Calculated properties

Within RPBE, a freestanding sheet of NbW$_{3}$S$_{8}$ is found to have a density of states within about 0.2 eV of the Fermi level of 0.309 states/eV per atom.